Simulation summary

thermal ALD Pt on Pt(111), pulse sequence Pt(CH2CHCH2)2 → HI → H2, doses: 10 Pa for 2 s then 100 Pa for 10 s then 100 Pa for 10 s, with 5 s purges by a mean-field microkinetic model on RPBE//rev-vdW-DF2 (worse than guessing on published processes) (remark: this model missed its lab check; the precursor already loosens a ligand as it lands; the model has no sink for the precursor's carbon, so any that stays limits growth; self-limited growth, with solid C favoured) => net number of Pt atoms deposited per unit area per cycle at 200 °C 1.2 atoms/nm²